{"formula": "Pt(111) (clean surface)", "case": "surface Pt atom (bonded to 9 Pt, and to C of the adsorbate; 0.1 Å above the adsorbate-free surface's top heavy atom) beside intact adsorbed hexafluoroacetylacetone (enol), coverage = 0.94/nm2", "xc": "r²SCAN ΔSCF on r²SCAN+rVV10 geometries", "remark": "its lab check passed, but had no case like this", "Pt 4f7/2 binding energy (referenced to the Fermi level, calibrated to one measured line) [eV]": 71.43, "platinum 4f7/2 core-electron binding energy shift (ΔCEBE) from the same level in the substrate [eV]": 0.37, "initial-state contribution to the substrate-referenced platinum 4f7/2 binding-energy shift [eV]": -0.06, "core-hole screening contribution to the Pt 4f7/2 BE shift relative to the substrate signal [eV]": 0.43}